DFT results

| Formula | Symmetry | Method | Remark | Theoretical smallest direct gap [eV] |
|---|---|---|---|---|
| PTaO4 | No. 8 | TASK | - | 3.027 |
| SrSnSb2O8 | No. 12 | PBEsol | doubtful: two programs disagree under PBEsol | 1.718 |